DFT results

Q: What does r²SCAN+rVV10 give for a neutral Sn atom on Si's site in clean Si(001)-2x1 with its in-plane lattice constant changed by −1.5% (surface cell area 2.29 nm²) (remark: this method missed its lab check)?
A: The segregation energy from the ninth atomic layer to the top atomic layer (negative if favourable) is -1.07 eV, the segregation energy from the ninth atomic layer to the second atomic layer (negative if favourable) is -0.31 eV, the segregation energy from the ninth atomic layer to the third atomic layer (between the dimer rows) (negative if favourable) is -0.33 eV, the segregation energy from the ninth atomic layer to the third atomic layer (under a dimer row) (negative if favourable) is -0.18 eV, the segregation energy from the ninth atomic layer to the fourth atomic layer (between the dimer rows) (negative if favourable) is -0.25 eV and the segregation energy from the ninth atomic layer to the fourth atomic layer (under a dimer row) (negative if favourable) is 0.11 eV.